r²SCAN predicts that the rearranged defect that replaces one Zr with B in ZrSi2 in #63 has an off-site displacement of B relative to the nearest Si site of the defect-free lattice of 0.31 Å.